DFT results

We ran r2SCAN on neutral interstitial hydrogen in Cr (chromium) (Im3̄m, cubic) (supercell size: 32 atoms) and found that its largest host-atom relaxation distance is 0.090 Å.
When a neutral Se interstitial in PbSnSe2 (R-3m) (28-atom cell) is calculated with LDA, the largest host-atom relaxation distance is 1.260 Å.
When neutral interstitial tungsten in vacancy-ordered double perovskite Rb₂WCl₆ (supercell size: 36 atoms) is calculated with r2SCAN, the largest host-atom relaxation distance is 1.077 Å.
When neutral interstitial nitrogen in NbWMoSi₆ (Imm2, orthorhombic) (supercell size: 27 atoms) is calculated with PBE, the largest host-atom relaxation distance is 0.236 Å.
When neutral interstitial selenium in Cd₃SSeTe (P3m1, trigonal) (supercell size: 24 atoms) is calculated with PBE, the largest host-atom relaxation distance is 1.279 Å.
When neutral interstitial tantalum in TaRuSb (F4̄3m, cubic) (supercell size: 24 atoms) is calculated with r2SCAN, the largest host-atom relaxation distance is 0.091 Å.
We ran PBEsol on neutral interstitial tin in ordered Sn₀.₀₆₂₅Ge₀.₀₆₂₅Si₀.₈₇₅ (P4̄2m, tetragonal) (supercell size: 32 atoms) and found that its largest host-atom relaxation distance is 2.299 Å.
We ran PBEsol on neutral interstitial copper in SrCuP (P6₃/mmc, hexagonal) (supercell size: 24 atoms) and found that its largest host-atom relaxation distance is 0.436 Å.
When a neutral oxygen monovacancy in KYOS (Pmm2, orthorhombic) (supercell size: 32 atoms) is calculated with PBEsol, the largest host-atom relaxation distance is 0.216 Å.
When neutral interstitial potassium in ordered KAgSe₀.₅Te₀.₅ (P4mm, tetragonal) (supercell size: 24 atoms) is calculated with PBEsol, the largest host-atom relaxation distance is 0.404 Å.
We ran PBE on neutral interstitial lithium in CdZn₅S₆ (P3m1, trigonal) (supercell size: 36 atoms) and found that its largest host-atom relaxation distance is 0.105 Å.
We ran PBEsol on neutral interstitial oxygen in ordered ScIn₀.₅Ga₀.₅O₃ (R3, rhombohedral) (supercell size: 40 atoms) and found that its largest host-atom relaxation distance is 0.700 Å.
When a neutral Li interstitial in Cr2O3 (R-3c) (40-atom cell) is calculated with PBEsol, the largest host-atom relaxation distance is 0.168 Å.
When neutral interstitial oxygen in W₃GeSi₅ (Cm, monoclinic) (supercell size: 27 atoms) is calculated with PBE, the largest host-atom relaxation distance is 0.316 Å.
When a neutral oxygen monovacancy (site 5 of 6) in ordered Hf₀.₂₅Zr₀.₇₅O₂ (Pmm2, orthorhombic) (supercell size: 24 atoms) is calculated with PBEsol, the largest host-atom relaxation distance is 0.094 Å.
When a neutral Ti interstitial in Ti3PtSi4 (Pm) (32-atom cell) is calculated with PBEsol, the largest host-atom relaxation distance is 2.144 Å.
When neutral interstitial carbon in Au (gold) (I4/mmm, tetragonal) (biaxially strained by +1.6% in the (001) plane, cell of 27 atoms) is calculated with PBEsol, the largest host-atom relaxation distance is 0.131 Å.
When a neutral F interstitial in MgZnO2 (R-3m) (28-atom cell) is calculated with PBEsol, the largest host-atom relaxation distance is 0.977 Å.
We ran r2SCAN+rVV10 on a neutral H interstitial in 6R-TaS2 (R3m) (24-atom cell) and found that its largest host-atom relaxation distance is 0.044 Å.
When neutral interstitial tellurium in WSTe (P3m1, trigonal) (supercell size: 36 atoms) is calculated with PBE+D3(BJ), the largest host-atom relaxation distance is 1.642 Å.
When neutral interstitial germanium in ordered Ge₀.₁₂₅Sn₀.₈₇₅ (P4̄3m, cubic) (supercell size: 32 atoms) is calculated with PBE, the largest host-atom relaxation distance is 0.122 Å.
We ran PBEsol on neutral interstitial manganese in Mn₂V₂O₇ (manganese pyrovanadate) (C2/m, monoclinic) (supercell size: 33 atoms) and found that its largest host-atom relaxation distance is 1.144 Å.
When neutral interstitial fluorine in K₂TiF₆ (potassium hexafluorotitanate) (P3̄m1, trigonal) (supercell size: 27 atoms) is calculated with PBEsol, the largest host-atom relaxation distance is 0.671 Å.
When neutral interstitial nitrogen in ordered Hf₁.₅Ti₁.₅N₂ (R32, rhombohedral) (supercell size: 40 atoms) is calculated with PBEsol, the largest host-atom relaxation distance is 0.160 Å.